[the study of a defect in DD-RSH-CAM (with r²SCAN+rVV10's lattice and size correction)] monoclinic SrBi2O4 [C2/m, No. 12], substitutional Sn impurity at the Bi site: DD-RSH-CAM donor ionization energy = 2.09 eV, defect acceptor level above the VBM (DD-RSH-CAM) = 2.72 eV, DD-RSH-CAM depth of the defect's deepest level from the nearer band edge = 2.09 eV
[r²SCAN] monoclinic Ca7CdHf12O32 [Cm, No. 8]: K0 = 127 GPa
[HSE06] orthorhombic NaLaTi2O6 (sodium lanthanum titanate) [Pmn21, No. 31]: magnetization M = 0.0 Bohr magnetons per atom
[r²SCAN] tetragonal Fe5Ni4(103) [I4/mmm, No. 139]: workfunction = 4.3 eV
[r²SCAN] rhombohedral CoNiSi4(11-20) [R-3m, No. 166], spin-paired calculation: workfunction = 5.0 eV
[r²SCAN] ScNi3Ge2 [C2/m]: crystallographic density Dx = 7.31 g/cm³, decomposition energy (negative if stable) = 7 meV atom⁻¹, atomisation energy per atom = 4.85 eV/atom, density of states at the Fermi level = 0.53 per eV per atom
[DFT (r²SCAN)] inverse spinel nickel aluminum oxide [Imma, No. 74], start: r²SCAN: band gap of the r2SCAN starting point for G0W0 = 3.03 eV
[r²SCAN] cubic ZrTaTc2(111) [Fm-3m, No. 225]: E_surf = 3.0 J m-2
[r²SCAN] monoclinic Rh4SiAs3(10-1) [Pm, No. 6]: E_surf = 1.2 J m-2
[r²SCAN] B2 CoGa [Pm-3m, No. 221]: magnetization M = 0.0 Bohr magnetons per atom
[r²SCAN] monoclinic MnPdO4 [P21/c, No. 14]: formation enthalpy = -1.2 eV/atom
[PBEsol] lautite (CuAsS) [Pnma], (201) surface: E_surf = 0.5 J m-2